Calculated properties

ordered K0.25Rb0.75LiTe (space group I4mm), -0.5% isotropic strain within the (001) plane; N12 (remark: doubtful); orientationally averaged effective hole mass (harmonic average) 0.810 m_0
ilmenite-type MgGeO3 (space group R-3), -0.5% uniaxial strain along [0001]; r2SCAN meta-GGA; orientationally averaged effective hole mass (harmonic average) 2.019 m_0; strain energy 0.284 meV/atom; applied uniaxial stress (σ > 0 for tension) -1.470 GPa
Ba2BiTaO6 (space group C2/m), -3% biaxial strain in the (010) plane; DFT (PBEsol); orientationally averaged effective hole mass (harmonic average) 0.400 m_0; average in-plane stress (tensile positive) -8.342 GPa
NbAlPb2O6 (space group Fm-3m); revTPSS; orientationally averaged effective hole mass (harmonic average) 0.424 m_0
ZrTlAg3S4 (space group P-43m); r2SCAN meta-GGA; orientationally averaged effective hole mass (harmonic average) 0.814 m_0; Voigt–Reuss–Hill shear modulus 4.67 GPa; E_Hill 13.43 GPa; elastic stiffness constant C11 59.18 GPa; elastic stiffness constant C12 25.14 GPa
krypton (Kr) (space group P6_3/mmc); rVV10; orientationally averaged effective hole mass (harmonic average) 1.756 m_0; Voigt–Reuss–Hill shear modulus 2.81 GPa; E_Hill 7.22 GPa; elastic stiffness constant C11 9.65 GPa; elastic stiffness constant C12 4.30 GPa
Na2H4InO4Br (space group P4/nmm); r2SCAN meta-GGA; orientationally averaged effective hole mass (harmonic average) 1.456 m_0
GaSe2 (space group P1), +2.4% [100] uniaxial strain; SCAN (remark: doubtful); orientationally averaged effective hole mass (harmonic average) 1.439 m_0
C12H16Cl4N2O6Pt (space group P-1), at 8 GPa; r²SCAN+SOC (remark: doubtful); orientationally averaged effective hole mass (harmonic average) 2.642 m_0
Sn2HfS4Se2 (space group Cm); MGGAC; orientationally averaged effective hole mass (harmonic average) 0.504 m_0
AgRbC2 (space group P4_2/mmc); DFT (PBEsol) (remark: doubtful); orientationally averaged effective hole mass (harmonic average) 1.084 m_0
hafnium(IV) silicate (HfSiO4) (space group P-4m2); MS2; orientationally averaged effective hole mass (harmonic average) 3.494 m_0